When ScTlFr2Cl6 (space group Fm-3m, no. 225) is calculated with HSE06, the calculated minimum vertical gap between the valence and conduction bands is 4.56 eV, the calculated E_gap with SO coupling is 4.44 eV and the calculated minimum direct band gap with spin-orbit coupling is 4.44 eV.

We ran r2SCAN+rVV10 on Ba2CaSnSe4 (space group P2/m) and found that its Pugh ratio (K/G) is 1.82, its longitudinal wave velocity is 4.02 km s⁻¹, its transverse sound velocity is 2.26 km s⁻¹, its Debye sound velocity vD is 2.52 km s⁻¹, its θD is 238 K and its minimal lattice thermal conductivity (k_min) is 0.48 W/(m K).

When NbTiO4 (space group Cm, no. 8) is calculated with r2SCAN+U, the effective mass of electrons is 1.60 m0.

We ran r2SCAN on Pd2PrSi (space group Pnma, no. 62) and found that its Pr 5d projected DOS at the Fermi level (states/eV per Pr atom) is 0.58, its Pd 4d projected DOS at the Fermi level (states/eV per Pd atom) is 0.19 and its Si 3p projected DOS at the Fermi level (states/eV per Si atom) is 0.42.

We ran r2SCAN on Sc5AsSe5 (space group C2/m) and found that its elastic stiffness constant C44 is 38.4 GPa, its elastic stiffness constant C55 is 60.0 GPa, its elastic stiffness constant C66 is 39.5 GPa, its elastic stiffness constant C15 is -14.5 GPa, its elastic stiffness constant C25 is 1.7 GPa and its elastic stiffness constant C35 is 15.4 GPa.

When CdCu2SiSe2S2 (space group Fmm2, no. 42) is calculated with r2SCAN, the band center ε_4p − E_VBM of occupied Se states is -3.59 eV, the S 3p orbital occupancy per atom is 4.9 and the band center ε_3p − E_VBM of occupied S states is -4.20 eV.

We ran HSE06 on double perovskite IrMgLa2O6 and found that its calculated energy gap is 1.42 eV.

When Hf4ZnC2Bi (space group P-6m2, no. 187) is calculated with r2SCAN (remark: metallic, and in good metals electrons carry most of the heat), the Pugh ratio (K/G) is 1.77, the longitudinal wave velocity is 4.35 km s⁻¹, the transverse sound velocity is 2.47 km s⁻¹, the Debye sound velocity vD is 2.75 km s⁻¹, the θD is 317 K and the minimal lattice thermal conductivity (k_min) is 0.78 W/(m K).

We ran r2SCAN on CaPd2Au (space group R-3m) and found that its reflectivity at 450 nm is 52 %, its reflectivity at 550 nm is 59 %, its reflectivity at 633 nm is 61 % and its reflectivity at 650 nm is 61 %.

We ran r2SCAN on VNaIO6 (space group P312, no. 149) and found that its Bader volume averaged over Na sites is 9.0 Å3, its Bader volume averaged over V sites is 6.9 Å3, its Bader volume averaged over I sites is 8.8 Å3 and its Bader volume averaged over O sites is 15.1 Å3.

We ran r2SCAN on Ni2Fe (space group Cmcm, no. 63) and found that its unscreened Drude plasma energy is 6.50 eV, its lowest principal unscreened plasma frequency is 5.82 eV, its energy of the lowest plasmon mode is 9.93 eV, its −ε1/ε2 at 633 nm is 0.34, its solar absorptivity of the opaque material is 31 % and its T_vis of a 10 nm film is 18 %.

When ScRuIrGa (space group F-43m) is calculated with r2SCAN, the Im ε_inter at ħω = 3 eV is 9.6 and the Im ε_inter at ħω = 5 eV is 16.

When InZnTi4N2 (space group P-6m2, no. 187) is calculated with r2SCAN, the Ti 3d orbital occupancy per atom is 2.8, the occupied Ti 3d band center relative to the Fermi level is -2.43 eV, the Zn 3d orbital occupancy per atom is 9.9, the occupied Zn 3d band center relative to the Fermi level is -6.95 eV, the In 5s orbital occupancy per atom is 1.1 and the occupied In 5s band center relative to the Fermi level is -5.99 eV.

We ran r2SCAN+rVV10 shifted to the HSE06 gap on C20H26Cl6N6O4Pu (space group P-1) and found that its long-wavelength index of refraction is 1.75, its ion-clamped dielectric constant is 3.06, its index of refraction at 589 nm is 1.78, its birefringence in the long-wavelength limit is 0.318, its Δn(589 nm) is 0.353 and its direct absorption onset at α = 1 μm⁻¹ is 3.86 eV.

We ran r2SCAN+U on Np3PbK4O12 (space group Im-3m, no. 229) and found that its magnetic moment per atom is 0.00 μB/atom.

When La2Ir4GeP3 (space group P-4m2) is calculated with r2SCAN, the bulk modulus K is 182 GPa.

We ran r2SCAN on In5Th3 (space group Cmcm, no. 63) and found that its real dielectric function ε1(633 nm) is -0.22 and its imaginary dielectric function ε2(633 nm) is 25.

When LaNi2Si (space group R-3m) is calculated with r2SCAN, the magnitude of CQ(Ni) is 16.0 MHz, the highest nuclear quadrupole resonance frequency of nickel is 8.01 MHz, the Vzz at the Si nucleus is 3.58 ×10²¹ V/m² and the asymmetry parameter η of the Si EFG tensor is 0.00.

When Au3RbCs2Sb2 (space group R-3m, no. 166) is calculated with r2SCAN+rVV10, the Au–Sb nearest-neighbor distance is 2.66 Å, the first-neighbor distance r(Cs–Cs) is 3.64 Å and the Rb–Au nearest-neighbor distance is 4.16 Å.

We ran r2SCAN+rVV10 on Zn4MnSe5 (space group I-4) and found that its hole eff. mass (ab plane) is 1.1 m0 and its c-axis hole effective mass is 0.87 m0.

When CaCu2GaAl (space group Imm2) is calculated with r2SCAN, the magnitude of CQ(Ga) is 16.2 MHz, the highest nuclear quadrupole resonance frequency of gallium is 8.28 MHz, the Vzz at the Al nucleus is -0.83 ×10²¹ V/m², the asymmetry parameter η of the Al EFG tensor is 0.95, the magnitude of CQ(Al) is 2.94 MHz and the highest nuclear quadrupole resonance frequency of aluminum is 0.784 MHz.

When Al3Au3La (space group Pmmn, no. 59) is calculated with r2SCAN, the hyperbolic spectral bandwidth Δ(ħω) is 0.00 eV and the average interband dielectric loss factor ε″ over the 800–2500 nm band is 42.

We ran r2SCAN+rVV10 on Cs2N3I (space group P4/mbm, no. 127) and found that its density-of-states mass of conduction electrons is 0.67 m0, its effective density of states in the conduction band at 300 K is 1.4e+19 cm⁻³, its energy distance from the lowest conduction band to the next is 0.20 eV, its hole mass is 4.8 m0, its valence-band density-of-states effective mass is 8.8 m0 and its effective density of states in the valence band at 300 K is 6.6e+20 cm⁻³.

When Al2Ag4La3 (space group C2/m, no. 12) is calculated with r2SCAN (remark: metallic, and in good metals electrons carry most of the heat), the Pugh ratio (K/G) is 3.32, the longitudinal wave velocity is 3.57 km s⁻¹, the transverse sound velocity is 1.65 km s⁻¹, the Debye sound velocity vD is 1.86 km s⁻¹, the θD is 191 K and the minimal lattice thermal conductivity (k_min) is 0.45 W/(m K).